Simulation summary

[r2SCAN on r2SCAN+rVV10 geometries] I41/amd TiO2 (anatase) as a freestanding (001) slab 6 cation layers thick, before adsorption (remark: not checked against measurements; these methods wrongly put other TiO2 phases below rutile): energy relative to the bulk rutile (P42/mnm) phase = 306.6 meV per cation, energy of the crystal that it was cut from relative to the bulk rutile (P42/mnm) phase = -42.5 meV per cation